First-principles data

| Compound | Symmetry | Functional | Calculated energy gap [eV] | observed |
|---|---|---|---|---|
| AgGa₅Se₈ | Amm2, orthorhombic | HSE06 hybrid DFT | 1.23 | - |
| TaPt₄ | I4/m, tetragonal | r2SCAN+rVV10 | 0.00 | - |
| ordered Mg₀.₂₅Cd₀.₅Zn₀.₂₅Se | I4̄, tetragonal | r2SCANh | 2.29 | - |
| CaVO₂ | R3̄m, rhombohedral | HSE06 hybrid DFT | 3.20 | - |
| Cs16Cu16TeSe15 | Fmm2 | HSEsol | 2.56 | - |
| MoAl₃₅As₁₈P₁₈ | Pm, monoclinic | r2SCANh | 0.57 | - |
| zinc-blende BP | F4̄3m, cubic | r2SCAN+rVV10 | 1.37 | band gap 2.0 eV (298 K) |
| AgZn₄ | P2₁/m, monoclinic | r2SCAN meta-GGA | 0.00 | - |